First-principles data

With r2SCAN, we obtain for an O atom (bonded to 1 In and 2 Zn; to 1 In and 3 Zn without the defect; 2.81 Å from the defect) at an O vacancy holding one H (charge +1; as H on metal; the missing O was bonded to 1 In and 3 Zn; nearest metals Zn at 1.9 Å, Zn at 2.0 Å, In at 2.3 Å, Zn at 2.6 Å and Zn at 3.4 Å) in In-Zn-O in the amorphous phase (In:Zn at. ratio 1:2) (remark: not checked against measurements; a learned potential made the glass; without the cell's charged background, about 0.2 eV higher per unit of positive charge; with the core hole its sign may differ) an O 1s BE shift (initial state only) vs. mean O BE of the defect-free film of -0.39 eV and an initial-state O 1s core-level binding energy shift relative to the same atom in the defect-free structure of -0.03 eV.
Calculations on an O atom (of a hydroxyl; neighbours Zn at 1.98 Å (which has 4 O), In at 2.17 Å (6 O), Zn at 2.19 Å (5 O); H at 1.013 Å; 1.01 Å from the defect) at interstitial H (charge +1; as a hydroxyl; nearest metals Zn at 2.4 Å, Zn at 2.5 Å, In at 2.5 Å, Ga at 2.7 Å and In at 2.7 Å) in amorphous In-Ga-Zn-O (In:Ga:Zn = 2:1:3) with r2SCAN (remark: not checked against measurements; a learned potential made the glass; includes a lasting rearrangement of the glass; without the cell's charged background, about 0.2 eV higher per unit of positive charge; with the core hole its sign may differ) yield an O 1s BE shift (initial state only) vs. mean O BE of the defect-free film of 0.14 eV and an initial-state O 1s core-level binding energy shift relative to the same atom in the defect-free structure of 0.36 eV.
With HSE06 (relaxed in HSE06), we obtain for self-trapped holes (a peroxide at charge +2) in amorphous In-Ga-Zn oxide (In:Ga:Zn = 2:3:1) (localized within a few Å of a VBM O site, initially bonded to Ga (1.90 Å), Zn (1.96 Å) and In (2.09 Å), E_F = E_CBM, vs. the perfect film) (remark: a learned potential made the glass; not checked against measurements, and a related check on crystals missed; one site in one model) a formation energy in charge state +2 of 3.18 eV.
Calculations on an extra Sb atom in phosphosilicate glass with one P to eight Si (charge -1, Fermi level at mid-gap, mean over cells' lowest sites) with r2SCAN (remark: not checked against measurements; the glass is a bond-switching model) yield a solution energy relative to bulk Sb of 3.71 eV and a solution energy relative to an isolated Sb atom of 1.17 eV.
Calculations on the B–Mn complex (B_Si–Mn_i) in silicon (spin-polarized, total moment 5 μB at charge state +1 and 4 μB at charge state 0) with HISS (remark: such values missed their lab check) yield a classical (Franck-Condon) emission energy for radiative electron capture at charge +1 of 0.28 eV, a vertical optical transition energy for electron ionization at q = 0 of 0.46 eV, a vertical emission energy for radiative capture of a hole by the defect in charge state 0 of 0.96 eV and a vertical photoionisation energy for hole release from charge state +1 of 1.15 eV.
With transition-state theory on r2SCAN+rVV10 with PBEsol's prefactor, we obtain for a single Re adatom on Rh(111) (remark: this method missed its lab check on barriers; the slab's magnetism may be an artefact) a jump rate per path along the easiest diffusion direction at 25 °C of 39000 s⁻¹, a jump rate per path along the easiest diffusion direction at 100 °C of 1.5e+06 s⁻¹, a jump rate per path along the easiest diffusion direction at 250 °C of 9.7e+07 s⁻¹ and a jump rate per path along the easiest diffusion direction at 400 °C of 9.8e+08 s⁻¹.
Calculations on polar Pca2₁ HfO2 with cation-site fractions of 6.25% Mg and 6.25% Mo (0 GPa, one Hf28Mg2Mo2O64 quasirandom supercell, spatially uniform +P to −P switching, tetragonal pathway) with PBEsol (remark: not checked against measurements; the tetragonal structure is distorted) yield a switching barrier E_b of 50.6 meV per formula unit, a ΔE between final and initial polarization states, E_final − E_initial, with dopants kept on their original sites of -2.0 meV per formula unit and a P_sp (half the switching charge along c) of 54.1 μC cm⁻².
With rev-vdW-DF2//r2SCAN+rVV10, we obtain for the ligand transfer F* + TiCl4 → Cl* + TiFCl3, which hands Cl to a top In atom (originally bonded to 6 F; already with 2 Cl in place of as many F) on (01-12) InF3 surface (1.17 nm² supercell) (remark: r2SCAN+rVV10 missed its lab check on barriers; a lower path may exist; no saddle was found; the ligand ends on another atom) an activation barrier relative to the adsorbed state of 1.25 eV.